{"formula": "rhombohedral SnS₂", "sg": "No. 166", "case": "Mn_Sn center (site 2 of 2), 1 in 12", "xc": "r2SCAN+rVV10", "calculated largest energy gap near the Fermi level [eV]": 0.991, "calculated HOMO-LUMO energy gap ΔE_HL [eV]": 0.991, "experiment": "SnS2 (P-3m1): band gap = 2.2 eV (n-type)"}
{"formula": "tetragonal MgHf₄Zr₅", "sg": "No. 123", "case": "neutral V_Hf center (site 2 of 2), 40-atom cell, from the pure elements", "xc": "r2SCAN+SOC", "remark": "doubtful: it includes the strain energy of another functional's geometry", "E_f [eV]": 2.26}
{"formula": "orthorhombic YAlN₂", "sg": "No. 33", "case": "(010) face, 14.0 Å film", "xc": "DFT (PBEsol)", "surface energy γ [J m-2]": 1.54}
{"formula": "tetragonal Ti₄Zr₂Co₅Rh", "sg": "No. 139", "xc": "DFT (r2SCAN)", "near-Fermi-level density of states (DOS, window half-width ≈ 0.4 eV) [states/eV per atom]": 0.843}
{"formula": "orthorhombic GaAlBAs₃", "sg": "No. 44", "case": "(100) face, 11.3 Å film", "xc": "hybrid DFT (HSE06)", "calculated band gap E_g [eV]": 0.53}
{"formula": "YAu₂In", "case": "film with its surfaces parallel to the (110) planes, about 7 Å thick, with Hg for the outermost Au", "xc": "v2-sregTM", "work function φ [eV]": 4.28}
{"formula": "cubic BaFeO₃", "case": "Sb_Fe center, 1 in 7", "xc": "DFT (PBEsol)", "near-Fermi-level density of states (DOS, window half-width ≈ 0.4 eV) [states/eV per atom]": 0.221, "near-E_F spin polarization [%]": -29.65, "net spin magnetization integrated over the cell [μB]": 22.02, "largest atomic spin magnetic moment [μB]": 2.849}
{"formula": "rhombohedral PdAu₂", "sg": "No. 166", "case": "(101̄1) face, 13.5 Å film", "xc": "BEEF-vdW", "work function φ [eV]": 5.29}
{"formula": "tetragonal V₂Mn₃Al", "sg": "No. 123", "case": "Ti_Mn center (next to 6 Mn and 8 V), 1 in 12", "xc": "SevenNet-l3i5 (machine-learned potential)", "ΔE_sub [eV]": 1.18}
{"formula": "trigonal ZrRuAl", "sg": "No. 157", "case": "Sn_Al center, 1 in 9", "xc": "optB88-vdW", "remark": "doubtful: it includes the strain energy of another functional's geometry", "ΔE_sub [eV]": 0.86}
{"formula": "cubic Ir₇Rh", "sg": "No. 225", "case": "neutral V_Rh center, 32-atom cell", "xc": "HSEsol", "near-Fermi-level density of states (DOS, window half-width ≈ 0.4 eV) [states/eV per atom]": 0.751}
{"formula": "monoclinic CsCo₃O₆", "sg": "No. 12", "xc": "DFT (PBEsol)", "B_0 [GPa]": 72}
{"formula": "rhombohedral Sr₃CoIrO₆", "sg": "No. 167", "case": "Fe_Ir center, 1 in 4", "xc": "HSE12", "net spin magnetization integrated over the cell [μB]": 17, "largest atomic spin magnetic moment [μB]": 3.112}
{"formula": "Cu2SiSe3", "sg": "Imm2", "case": "As substituting for Se (next to 3 Cu and 1 Si), 1 in 15", "xc": "DFT (PBEsol)", "ΔE_sub [eV]": 0.95}
{"formula": "tetragonal Ti₄O₅", "sg": "No. 87", "case": "(001) face, 8.3 Å film", "xc": "MS0", "work function φ [eV]": 1.94}
{"formula": "tetragonal RhPt₂CuNi₄", "sg": "No. 139", "xc": "MACE-MPA-0 (machine-learned potential)", "B_0 [GPa]": 214}